Relaxed structures from a DFT study of one P atom on free-standing monolayer 1H-WS2 with one S vacancy in the upper face

They can include metastable forms, forms that only their symmetry keeps from distorting, and reference structures, such as a clean host or a free molecule. Many lattices were held, and may come from another functional. Learned potentials proposed many of the starting structures, and made any amorphous part.

A sheet (1 P, 53 S and 27 W atoms, net moment 1 μB), relaxed in r2SCAN+rVV10:
81
Lattice="14.2861 8.2481 0 -14.2861 8.2481 0 0 0 17" pbc="T T F"
S -0.018 16.481 5.897
S -1.635 2.721 5.978
S 1.582 2.716 6.02
S -0.022 5.502 6.026
S 3.16 5.505 6.033
S 7.917 8.244 6.047
S -11.144 8.255 6.004
S 11.095 8.253 5.991
S -9.527 10.982 6.032
S 9.497 10.992 6.048
S -4.782 13.733 6.034
S -1.584 13.732 6.002
S 1.545 13.734 6.006
S 4.742 13.737 6.046
S -6.371 5.492 6.062
S -3.198 5.484 6.054
S 6.33 5.49 6.05
S -7.963 8.241 6.059
S -4.782 8.237 6.067
S -1.61 8.241 6.06
S 1.566 8.243 6.06
S 4.742 8.247 6.06
S -6.364 10.983 6.056
S -3.187 10.986 6.055
S -0.02 10.985 6.055
S 3.148 10.991 6.058
S 6.327 10.992 6.06
W -0.052 3.62 7.536
W -12.79 9.085 7.519
W 12.743 9.122 7.495
W -0.02 14.734 7.515
W -3.183 3.632 7.598
W 3.183 3.658 7.574
W -7.968 6.409 7.615
W -4.781 6.4 7.622
W -1.604 6.398 7.607
W 1.569 6.393 7.602
W 4.741 6.407 7.611
W 7.927 6.409 7.602
W 11.121 6.422 7.56
W -9.572 9.161 7.601
W -6.375 9.155 7.621
W -3.193 9.158 7.623
W -0.022 9.157 7.619
W 3.152 9.161 7.621
W 6.335 9.157 7.618
W 9.523 9.155 7.594
W -7.956 11.901 7.608
W -4.774 11.91 7.608
W -1.596 11.922 7.604
W 1.555 11.922 7.607
W 4.733 11.911 7.615
W 7.917 11.905 7.618
W 3.123 14.671 7.57
S -1.547 2.649 9.114
S 1.549 2.676 9.096
S -0.021 5.436 9.139
S 9.539 5.511 9.146
S -11.236 8.237 9.132
S 11.191 8.242 9.107
S -1.561 13.824 9.118
S 1.516 13.822 9.124
S 4.726 2.737 9.163
S -6.377 5.49 9.178
S -3.181 5.464 9.168
S 3.152 5.47 9.162
S 6.338 5.491 9.165
S -7.986 8.244 9.171
S -4.784 8.238 9.182
S -1.605 8.229 9.177
S 1.565 8.226 9.172
S 4.745 8.239 9.176
S 7.942 8.238 9.165
S -6.366 10.996 9.172
S -3.184 11.009 9.172
S -0.022 11.003 9.174
S 3.141 11.006 9.176
S 6.326 10.992 9.176
S 9.52 10.977 9.165
S 4.706 13.758 9.157
P 1.506 2.529 11.103

A sheet (1 P, 53 S and 27 W atoms, net moment 1 μB), relaxed in r2SCAN+rVV10:
81
Lattice="14.2861 8.2481 0 -14.2861 8.2481 0 0 0 17" pbc="T T F"
P -1.736 2.767 5.913
S 0 16.469 7.809
S -1.607 2.688 7.92
S 1.601 2.717 7.903
S 0.002 5.471 7.941
S -11.122 8.248 7.907
S 11.132 8.251 7.915
S -4.765 13.724 7.949
S -1.568 13.723 7.915
S 1.563 13.725 7.914
S 4.759 13.726 7.95
S -6.354 5.48 7.967
S -3.184 5.481 7.953
S 3.177 5.474 7.96
S 6.348 5.48 7.966
S -7.942 8.232 7.96
S -4.766 8.23 7.969
S -1.589 8.224 7.964
S 1.588 8.229 7.964
S 4.762 8.229 7.972
S 7.942 8.232 7.963
S -9.521 10.979 7.956
S -6.35 10.976 7.966
S -3.17 10.976 7.961
S -0.002 10.974 7.96
S 3.166 10.979 7.964
S 6.342 10.976 7.967
S 9.503 10.977 7.953
W -12.769 9.11 9.415
W 12.767 9.053 9.444
W -0.004 14.725 9.426
W -3.195 3.639 9.5
W 0.024 3.623 9.481
W 3.166 3.625 9.506
W -7.949 6.4 9.519
W -4.76 6.394 9.525
W -1.585 6.376 9.511
W 1.583 6.385 9.514
W 4.759 6.391 9.527
W 7.945 6.397 9.519
W -9.546 9.146 9.508
W -6.357 9.144 9.527
W -3.174 9.146 9.526
W -0.001 9.144 9.522
W 3.171 9.148 9.528
W 6.352 9.145 9.529
W 9.548 9.146 9.511
W -7.939 11.893 9.523
W -4.756 11.897 9.519
W -1.579 11.908 9.512
W 1.572 11.911 9.512
W 4.751 11.901 9.521
W 7.931 11.89 9.525
W -3.151 14.659 9.478
W 3.142 14.662 9.475
S -1.548 2.644 10.997
S 1.545 2.639 11.034
S -11.213 8.231 11.024
S 11.197 8.217 11.047
S -1.543 13.808 11.031
S 1.536 13.812 11.03
S 0.002 5.44 11.063
S -6.358 5.481 11.081
S -3.167 5.458 11.076
S 3.162 5.456 11.075
S 6.355 5.479 11.082
S -7.964 8.23 11.079
S -4.764 8.228 11.086
S -1.586 8.213 11.076
S 1.583 8.219 11.081
S 4.76 8.227 11.087
S 7.96 8.229 11.077
S -9.539 10.97 11.075
S -6.347 10.982 11.083
S -3.164 10.992 11.079
S -0.002 10.989 11.078
S 3.158 10.996 11.08
S 6.34 10.983 11.085
S 9.531 10.97 11.079
S -4.731 13.743 11.062
S 4.723 13.749 11.061

A sheet (1 P, 53 S and 27 W atoms, net moment 1 μB), relaxed in r2SCAN+rVV10:
81
Lattice="14.2861 8.2481 0 -14.2861 8.2481 0 0 0 17" pbc="T T F"
P -14.261 8.256 5.872
S 1.599 2.736 7.947
S 14.273 8.245 7.898
S -11.115 8.264 7.944
S 1.562 13.74 7.95
S -1.608 2.727 7.956
S -4.767 2.751 8.003
S 4.762 2.75 7.999
S -6.35 5.499 8.007
S -3.179 5.495 8.005
S -0.004 5.496 7.991
S 3.176 5.496 8
S 6.349 5.5 8.006
S 9.528 5.502 7.994
S -4.763 8.249 8.014
S -1.59 8.248 8.009
S 1.586 8.248 8.007
S 4.761 8.248 8.013
S -7.938 8.252 8
S 7.938 8.252 8.004
S 11.122 8.276 7.962
S -6.349 10.998 8.007
S -3.171 10.998 8.004
S -0.002 10.994 8.003
S 3.169 10.996 8.003
S 6.348 10.996 8.008
S -1.561 13.744 7.96
S 4.76 13.745 7.989
W -1.538 0.903 9.489
W -0.008 3.627 9.518
W 3.16 3.651 9.548
W 11.145 6.437 9.523
W -12.747 9.128 9.455
W -9.545 9.16 9.548
W 0.02 14.716 9.478
W 3.139 14.678 9.515
W -6.351 3.666 9.566
W -3.166 3.651 9.555
W 6.346 3.665 9.564
W -7.946 6.419 9.558
W -4.763 6.412 9.57
W -1.588 6.406 9.561
W 1.585 6.405 9.558
W 4.759 6.409 9.568
W 7.944 6.419 9.56
W -6.356 9.166 9.568
W -3.173 9.169 9.57
W -0.001 9.165 9.566
W 3.17 9.168 9.569
W 6.353 9.165 9.569
W 9.54 9.165 9.556
W -4.755 11.92 9.56
W -1.58 11.929 9.555
W 1.579 11.931 9.553
W 4.753 11.918 9.559
S -4.753 2.743 11.121
S -1.546 2.685 11.087
S 1.539 2.667 11.069
S 4.744 2.739 11.113
S -9.561 5.52 11.098
S -6.36 5.501 11.124
S -3.167 5.482 11.122
S 0 5.457 11.099
S 3.162 5.477 11.119
S 6.355 5.498 11.123
S 9.559 5.52 11.101
S -11.205 8.246 11.072
S -7.961 8.249 11.119
S -4.765 8.25 11.128
S -1.586 8.241 11.125
S 1.583 8.24 11.124
S 4.76 8.246 11.127
S 7.955 8.248 11.123
S 11.191 8.248 11.082
S -6.347 11.004 11.123
S -3.165 11.016 11.123
S -0.001 11.012 11.119
S 3.163 11.014 11.121
S 6.342 11.003 11.124
S -1.544 13.822 11.077
S 1.551 13.819 11.084

A sheet (1 P, 53 S and 27 W atoms, net moment 3 μB), relaxed in r2SCAN+rVV10:
81
Lattice="14.2861 8.2481 0 -14.2861 8.2481 0 0 0 17" pbc="T T F"
P -0.001 1.875 5.368
S 14.284 8.247 8.36
S -1.603 2.731 8.461
S 1.599 2.732 8.458
S -4.764 2.75 8.506
S 4.763 2.751 8.505
S -9.525 5.498 8.491
S -6.35 5.498 8.512
S -3.178 5.49 8.509
S -0.002 5.497 8.493
S 3.176 5.491 8.508
S 6.348 5.499 8.512
S 9.523 5.498 8.492
S -4.764 8.246 8.517
S -1.59 8.245 8.511
S 1.588 8.245 8.51
S 4.762 8.246 8.517
S -11.125 8.269 8.453
S -7.943 8.252 8.506
S 7.941 8.252 8.507
S 11.122 8.269 8.455
S -6.35 10.996 8.511
S -3.171 10.997 8.505
S -0.001 10.992 8.501
S 3.169 10.997 8.504
S 6.349 10.995 8.511
S -1.566 13.746 8.453
S 1.563 13.746 8.452
W -1.517 0.876 9.968
W 1.515 0.876 9.966
W -0.001 3.629 10.021
W 11.142 6.432 10.018
W -0.002 14.742 9.967
W 3.142 14.68 10.016
W -3.167 3.646 10.06
W 3.165 3.646 10.058
W 6.347 3.664 10.07
W -7.948 6.418 10.062
W -4.761 6.409 10.074
W -1.587 6.403 10.064
W 1.585 6.403 10.063
W 4.759 6.409 10.073
W 7.946 6.418 10.063
W -9.548 9.165 10.054
W -6.356 9.164 10.072
W -3.173 9.167 10.072
W -0.001 9.164 10.067
W 3.171 9.167 10.071
W 6.355 9.164 10.072
W 9.546 9.165 10.056
W -4.755 11.919 10.062
W -1.577 11.931 10.052
W 1.575 11.931 10.051
W 4.753 11.919 10.061
W 7.937 11.912 10.07
S -1.539 2.663 11.576
S 1.537 2.663 11.575
S -6.359 5.499 11.627
S -3.165 5.477 11.626
S -0.001 5.455 11.605
S 3.163 5.477 11.625
S 6.357 5.499 11.627
S 9.56 5.519 11.603
S -11.212 8.247 11.571
S -7.963 8.248 11.623
S -4.764 8.248 11.632
S -1.585 8.24 11.626
S 1.584 8.24 11.626
S 4.762 8.248 11.631
S 7.961 8.248 11.624
S 11.21 8.247 11.573
S -9.538 10.987 11.623
S -6.345 11.002 11.627
S -3.162 11.016 11.622
S -0.001 11.012 11.618
S 3.16 11.017 11.621
S 6.343 11.002 11.626
S 9.536 10.988 11.624
S -1.54 13.83 11.571
S 1.538 13.83 11.57
S 4.724 13.767 11.602

A sheet (1 P, 53 S and 27 W atoms, net moment 1 μB), relaxed in r2SCAN+rVV10:
81
Lattice="14.2861 8.2481 0 -14.2861 8.2481 0 0 0 17" pbc="T T F"
S -0.001 0 6.948
S -4.758 2.746 6.94
S 4.756 2.746 6.941
S -1.581 2.762 6.948
S 1.58 2.762 6.948
S -9.517 5.494 6.942
S -6.345 5.495 6.938
S -3.173 5.505 6.94
S -0.001 5.508 6.942
S 3.171 5.505 6.94
S 6.343 5.495 6.938
S 9.514 5.493 6.942
S -11.104 8.236 6.948
S -7.933 8.243 6.941
S -4.763 8.248 6.937
S 4.761 8.248 6.937
S 7.931 8.242 6.94
S 11.102 8.235 6.948
S -1.588 8.254 6.938
S 1.586 8.254 6.938
S -6.356 10.994 6.938
S -3.183 10.996 6.94
S -0.001 11.003 6.94
S 3.181 10.996 6.94
S 6.354 10.994 6.938
S -1.603 13.746 6.948
S 1.601 13.746 6.948
W -1.594 0.919 8.512
W 1.592 0.919 8.512
W -6.344 3.662 8.498
W -3.174 3.674 8.498
W -0.001 3.683 8.508
W 3.172 3.674 8.499
W 6.342 3.662 8.499
W -11.097 6.406 8.508
W -7.93 6.41 8.5
W -4.762 6.417 8.498
W -1.588 6.424 8.5
W 1.586 6.424 8.5
W 4.76 6.417 8.498
W 7.927 6.41 8.5
W 11.095 6.406 8.508
W -9.518 9.159 8.499
W -6.349 9.162 8.498
W -3.178 9.164 8.498
W -0.001 9.171 8.498
W 3.176 9.164 8.498
W 6.347 9.162 8.498
W 9.516 9.159 8.499
W -4.772 11.909 8.5
W -1.597 11.91 8.498
W 1.594 11.911 8.498
W 4.769 11.909 8.5
W -0.001 14.657 8.512
P -0.001 0 10.046
S -4.76 2.747 10.058
S 4.758 2.747 10.058
S -1.59 2.765 10.062
S 1.588 2.765 10.062
S -9.509 5.489 10.063
S -6.343 5.495 10.06
S -3.175 5.506 10.058
S -0.001 5.517 10.063
S 3.173 5.506 10.059
S 6.341 5.495 10.06
S 9.507 5.489 10.063
S -11.097 8.241 10.062
S -7.931 8.243 10.059
S -4.763 8.248 10.06
S 4.761 8.248 10.06
S 7.929 8.243 10.059
S 11.095 8.241 10.062
S -1.589 8.256 10.059
S 1.587 8.256 10.059
S -6.357 10.993 10.06
S -3.183 10.994 10.059
S -0.001 11.001 10.057
S 3.181 10.994 10.059
S 6.355 10.993 10.06
S -1.602 13.737 10.062
S 1.6 13.737 10.062

A sheet (1 P, 53 S and 27 W atoms, net moment 1 μB), relaxed in r2SCAN+rVV10:
81
Lattice="14.2861 8.2481 0 -14.2861 8.2481 0 0 0 17" pbc="T T F"
S 0.001 16.476 5.91
S -1.602 2.746 7.91
S 1.597 2.736 7.919
S 9.523 5.498 7.946
S -11.127 8.275 7.923
S 11.119 8.279 7.915
S -1.568 13.728 7.906
S 1.574 13.728 7.904
P -0.031 16.443 7.86
S 4.76 2.749 7.968
S -4.764 2.753 7.965
S -9.525 5.499 7.951
S -6.35 5.501 7.969
S -3.178 5.498 7.967
S -0.001 5.499 7.956
S 3.176 5.495 7.966
S 6.348 5.498 7.967
S -4.766 8.248 7.975
S -1.589 8.248 7.97
S 1.588 8.247 7.97
S 4.763 8.247 7.974
S -7.943 8.255 7.964
S 7.94 8.256 7.962
S -6.353 10.997 7.968
S -3.171 10.994 7.963
S 0 10.988 7.962
S 3.172 10.994 7.965
S 6.351 10.998 7.968
W -1.535 0.924 9.429
W 1.526 0.905 9.436
W 0.012 14.682 9.424
W -0.003 3.632 9.485
W -6.349 3.667 9.528
W -3.166 3.655 9.518
W 3.161 3.654 9.52
W 6.347 3.666 9.528
W -7.946 6.422 9.521
W -4.763 6.413 9.532
W -1.588 6.41 9.524
W 1.588 6.408 9.524
W 4.761 6.41 9.53
W 7.946 6.421 9.517
W -9.544 9.161 9.519
W -6.357 9.167 9.531
W -3.175 9.168 9.531
W 0 9.164 9.529
W 3.174 9.166 9.531
W 6.355 9.165 9.53
W 9.541 9.166 9.515
W -4.756 11.92 9.518
W -1.579 11.923 9.515
W 1.579 11.923 9.516
W 4.757 11.919 9.52
W -3.146 14.678 9.472
W 3.143 14.677 9.478
S -1.546 2.694 11.05
S 1.543 2.683 11.049
S -11.207 8.246 11.039
S 11.203 8.244 11.032
S -1.559 13.817 11.034
S 1.564 13.81 11.042
S -4.751 2.743 11.081
S 4.748 2.742 11.081
S -9.558 5.52 11.06
S -6.36 5.502 11.086
S -3.168 5.486 11.086
S 0 5.464 11.065
S 3.166 5.484 11.086
S 6.36 5.501 11.084
S 9.559 5.521 11.057
S -7.958 8.249 11.085
S -4.766 8.249 11.09
S -1.588 8.243 11.088
S 1.587 8.241 11.088
S 4.764 8.247 11.089
S 7.958 8.248 11.082
S -6.345 11.006 11.085
S -3.168 11.014 11.082
S -0.001 11.009 11.082
S 3.167 11.011 11.083
S 6.345 11.003 11.086

A sheet (1 P, 53 S and 27 W atoms, net moment 1 μB), relaxed in r2SCAN+rVV10:
81
Lattice="14.2861 8.2481 0 -14.2861 8.2481 0 0 0 17" pbc="T T F"
S 14.118 8.155 6.811
S -1.858 13.591 6.757
S -4.742 2.763 7.046
S -1.618 2.812 7.004
S 4.755 2.765 7.046
S -9.313 5.397 6.966
S -3.162 5.525 7.045
S 6.301 5.524 7.038
S 9.406 5.486 6.973
S -0.017 5.631 7.005
S 3.17 5.578 7.038
S -10.955 8.153 6.986
S -4.772 8.233 7.034
S -1.598 8.296 7.02
S 1.6 8.31 7.038
S 4.767 8.296 7.047
S 7.938 8.263 7.031
S 11.078 8.283 6.963
S -3.261 10.942 6.979
S -6.394 10.985 7.027
S 0.01 11.022 6.982
S 3.188 11.039 7.03
S 1.657 13.838 6.994
S 1.591 2.921 7.057
S -6.273 5.481 7.052
S -7.897 8.228 7.051
S 6.406 10.974 7.052
W -0.376 14.465 8.316
W -1.561 0.917 8.499
W 11.037 6.388 8.475
W -12.766 7.767 8.479
W -1.666 11.881 8.498
W 1.576 11.985 8.542
W -6.305 3.657 8.621
W -3.168 3.691 8.607
W 6.329 3.682 8.598
W 3.242 3.773 8.613
W -0.075 3.869 8.592
W -10.764 6.281 8.575
W -7.847 6.372 8.617
W -4.728 6.424 8.618
W 7.901 6.427 8.58
W -1.594 6.489 8.599
W 1.574 6.489 8.602
W 4.742 6.476 8.61
W -9.469 9.19 8.599
W -6.338 9.156 8.603
W -3.202 9.171 8.583
W -0.008 9.226 8.574
W 3.182 9.226 8.603
W 6.376 9.166 8.613
W 9.547 9.164 8.583
W -4.805 11.914 8.556
W 4.825 11.893 8.607
P 0.88 1.663 8.702
S 1.476 13.998 9.98
S 9.497 5.508 10.104
S -11.045 8.183 10.125
S 11.202 8.211 10.077
S -6.356 11.012 10.145
S -3.212 11.01 10.116
S -0.023 11.083 10.097
S 3.139 11.078 10.143
S -1.711 13.721 10.069
S -4.724 2.731 10.17
S -1.577 2.73 10.153
S 4.772 2.764 10.168
S 1.581 2.926 10.186
S -9.361 5.412 10.243
S -6.274 5.484 10.192
S -3.144 5.522 10.177
S 6.33 5.525 10.156
S -0.026 5.628 10.186
S 3.168 5.587 10.183
S -7.905 8.243 10.166
S 7.974 8.242 10.159
S -4.755 8.261 10.173
S -1.592 8.323 10.152
S 1.577 8.329 10.152
S 4.761 8.3 10.174
S 6.394 10.974 10.181

A sheet (1 P, 53 S and 27 W atoms, net moment 1 μB), relaxed in r2SCAN+rVV10:
81
Lattice="14.2861 8.2481 0 -14.2861 8.2481 0 0 0 17" pbc="T T F"
S 13.982 8.172 6.418
S -1.734 2.894 6.794
S 1.605 2.862 6.768
S 10.937 8.267 6.826
S -1.66 13.72 6.832
S -0.018 5.582 6.947
S 3.17 5.476 7.03
S 6.306 5.485 7.039
S 9.455 5.485 6.954
S -3.207 5.572 6.995
S -1.572 8.303 7.019
S 7.859 8.252 6.994
S -3.181 11.002 6.999
S 0.062 11.05 7.037
S 9.445 11.04 6.979
S -9.449 5.487 7.13
S -6.352 5.524 7.088
S -4.765 8.269 7.052
S 1.599 8.28 7.052
S 4.725 8.258 7.064
S -9.502 10.925 7.103
S -6.368 10.984 7.053
S 3.172 11.038 7.108
S 6.328 10.999 7.077
S 1.712 13.812 7.086
S -7.947 8.236 7.156
S -11.187 8.238 7.492
P 0.65 1.244 7.657
W 12.601 9.204 8.243
W -0.078 3.681 8.411
W 11.091 6.45 8.428
W -0.098 14.752 8.374
W -3.21 3.692 8.498
W -1.587 6.441 8.55
W 9.486 9.177 8.505
W -1.583 11.968 8.517
W 3.186 3.619 8.583
W -6.346 3.666 8.616
W 6.349 3.672 8.625
W -4.738 6.438 8.615
W 1.568 6.402 8.569
W 4.73 6.409 8.606
W 7.917 6.425 8.555
W 6.336 9.149 8.612
W -6.311 9.173 8.646
W -3.159 9.194 8.586
W 0.007 9.205 8.595
W 3.163 9.181 8.639
W -4.758 11.937 8.559
W 1.592 12.001 8.634
W -7.88 6.391 8.714
W 4.791 11.898 8.679
W -10.899 6.332 8.808
W -9.432 9.186 8.786
W -12.739 8.304 9.327
S 1.49 2.534 9.982
S -1.576 2.656 9.956
S 11.198 8.279 9.959
S -1.586 13.873 10.001
S -4.723 2.728 10.108
S -0.023 5.425 10.07
S 3.127 5.45 10.142
S -3.135 5.479 10.121
S 9.563 5.553 10.069
S 7.969 8.241 10.125
S -1.573 8.263 10.138
S -3.145 11.062 10.112
S -0.026 11.075 10.14
S 4.761 2.821 10.225
S -6.26 5.473 10.215
S 6.354 5.525 10.153
S 1.56 8.232 10.156
S 4.747 8.233 10.182
S -4.7 8.272 10.181
S 6.391 10.95 10.2
S -6.308 11.044 10.168
S 3.139 11.024 10.213
S 1.451 14.028 10.154
S -7.802 8.253 10.276
S 4.914 13.633 10.334
S -10.738 8.1 10.582

A sheet (1 P, 53 S and 27 W atoms, net moment 1 μB), relaxed in r2SCAN+rVV10:
81
Lattice="14.2861 8.2481 0 -14.2861 8.2481 0 0 0 17" pbc="T T F"
P 1.664 1.536 6.351
S 1.59 3.485 6.925
S -0.104 16.32 7.228
S -1.635 2.74 7.309
S 3.235 5.648 7.423
S -0.065 5.652 7.404
S -11.042 8.076 7.367
S -7.911 8.213 7.442
S 11.084 8.235 7.382
S -9.496 10.993 7.365
S -1.581 13.681 7.44
S -6.348 5.482 7.484
S -3.195 5.515 7.459
S 6.359 5.518 7.466
S -4.756 8.244 7.493
S 7.929 8.246 7.482
S -1.604 8.286 7.507
S 1.585 8.299 7.502
S 4.772 8.283 7.515
S -6.334 10.986 7.463
S -3.173 10.987 7.504
S -0.006 10.981 7.521
S 3.171 10.984 7.527
S 6.35 10.98 7.51
S 9.5 10.99 7.452
S -4.767 13.731 7.463
S 1.565 13.665 7.452
S 4.785 13.677 7.477
W -12.791 8.968 8.739
W -0.032 3.705 8.81
W 3.178 3.713 8.846
W 12.774 9.119 8.819
W -9.552 9.15 8.927
W -0.018 14.692 8.94
W -3.162 3.639 8.968
W -7.943 6.397 9.033
W -4.767 6.404 9.044
W -1.612 6.431 9.032
W 1.58 6.433 9.001
W 4.78 6.435 9.046
W 7.949 6.411 9.033
W -6.362 9.154 9.028
W 9.549 9.157 9.005
W -7.95 11.904 8.987
W -4.766 11.913 9.041
W 7.947 11.902 9.048
W 3.168 14.596 9.003
W -3.146 14.663 8.982
W -3.19 9.168 9.073
W -0.01 9.166 9.083
W 3.177 9.167 9.087
W 6.369 9.159 9.074
W -1.59 11.908 9.067
W 1.571 11.9 9.078
W 4.769 11.892 9.077
S 1.531 2.613 10.214
S -1.485 2.663 10.422
S -11.222 8.25 10.437
S 4.685 2.74 10.475
S -0.001 5.423 10.507
S 3.154 5.439 10.526
S 11.256 8.267 10.486
S -4.711 2.73 10.571
S -3.167 5.445 10.576
S -6.354 5.493 10.604
S 6.356 5.466 10.583
S 9.559 5.517 10.577
S -4.791 8.237 10.611
S -1.605 8.231 10.63
S 1.581 8.214 10.621
S 4.777 8.236 10.638
S 7.991 8.236 10.601
S -8 8.261 10.552
S -6.384 10.995 10.576
S -3.194 11.011 10.627
S -0.014 10.998 10.647
S 3.17 11.001 10.649
S 6.376 10.99 10.632
S 4.75 13.749 10.605
S -1.557 13.826 10.563
S 1.533 13.819 10.572
